Computed values

At the PBEsol level, an isolated Cl adatom on Rh(110) shows a distance to the nearest Rh atom (at its lowest site) of 2.32 Å, a height above the clean surface's outermost atom (at its lowest site) of 1.94 Å, a Bader charge (at its lowest site) of -0.38 e and a magnitude of its Hirshfeld spin moment (at its lowest site) of 0.00 μB.